First-principles data

CsMgUF6 [Imma, No. 74] | r²SCAN+U | formation energy: -3.7 eV/atom
YNi2B [P6222] | r2SCAN | formation energy: -0.5 eV/atom
LuCoGe2 [Cmcm] | r2SCAN | formation energy: -0.5 eV/atom
Zn4P6N12S [I-43m, No. 217] | r2SCAN | formation energy: -0.7 eV/atom
La5Sn2Sb [I4/mcm, No. 140] | r2SCAN | formation energy: -0.9 eV/atom
Ca3IrC4 [C2/m, No. 12] | r2SCAN | formation energy: -0.3 eV/atom
BaNb2F12 [P1, No. 1] | r2SCAN | formation energy: -3.6 eV/atom
CaLaCuTe3 [Cmcm, No. 63] | r²SCAN+rVV10 | formation energy: -1.4 eV/atom
Sr2Pd3In5 [Cmc21, No. 36] | r2SCAN | formation energy: -0.6 eV/atom
Ce2PuN3 [Immm, No. 71] | r2SCAN | formation energy: -1.7 eV/atom
Au2ZrSn [P4/mmm] | r2SCAN | formation energy: -0.4 eV/atom
SrCaZnP2 [Cmc21] | r2SCAN | formation energy: -1.1 eV/atom